{"compound": "B8 magnesium telluride", "method": "r2SCAN", "theoretical band gap [eV]": 1.36, "measured": "MgTe (phase not stated): band gap = 3.5 eV (approximate)"}
{"compound": "KVN2", "space_group": "Cmce", "method": "HSE06", "theoretical band gap [eV]": 2.15}
{"compound": "GeSeS", "space_group": "P21/c", "method": "HSE06", "theoretical band gap [eV]": 2.61}
{"compound": "Tb4Ga13", "space_group": "Im-3m", "method": "r2SCAN", "remark": "4f levels left out", "theoretical band gap [eV]": 0.00}
{"compound": "CsMg4B3N6", "space_group": "Immm", "method": "HSE06", "theoretical band gap [eV]": 2.27}
{"compound": "Sr7Ga2Te8", "space_group": "R-3m", "method": "HSE06", "theoretical band gap [eV]": 0.00}
{"compound": "Sc8Hf7WN16", "space_group": "R-3m", "method": "r2SCAN", "theoretical band gap [eV]": 0.00}
{"compound": "CaPbS2", "space_group": "I41/amd", "method": "r2SCAN+rVV10", "theoretical band gap [eV]": 1.76}